DFT results

Calculations on a Zn atom (bonded to 5 O; 3.84 Å from the defect) at an O vacancy holding one H (charge +1; as H on metal; the missing O was bonded to 1 In, 1 Ga and 2 Zn; nearest metals Zn at 1.7 Å, Zn at 1.8 Å, Ga at 2.1 Å, In at 3.0 Å and Zn at 3.2 Å) in non-crystalline InGaZnO4 formed by cooling at 3 kelvin per picosecond with r2SCAN meta-GGA (remark: such values missed their lab check; a learned potential made the glass; includes a lasting rearrangement of the glass) yield a quadrupole coupling C_Q of ⁶⁷Zn of 12.1 MHz and a field-gradient asymmetry η of 0.56.